First-principles data

[DFT-r2SCAN] NiBiTe (P3m1): ΔHf = -0.2 eV per atom
[MACE-MPA-0 (machine-learned potential)] Hf2MoSi2 (P4/mbm): ΔHf = -0.8 eV per atom
[SCAN+rVV10] Au4Ga3Sn3 (P3m1) (remark: doubtful: it includes the strain energy of another functional's geometry): ΔHf = -0.3 eV per atom
[MACE-MPA-0 (machine-learned potential)] Zr3Co2PtAl3 (P-62m): ΔHf = -0.7 eV per atom